Computed values

Within r²SCAN, Sr4WSnO8 (P4/mmm) (+4.5% uniaxial strain along [100]) is found to have a mean density of states in a window of roughly ±0.4 eV centred on EF of 0.230 states/eV per atom, an E_strain of 18.61 meV per atom and a uniaxial normal stress (compression negative) of 8.372 GPa.

Ti3GaN2 (P63/mmc) (at 7.5 GPa) was studied in HISS, where its mean atomic volume equals 11.1 Å3/atom.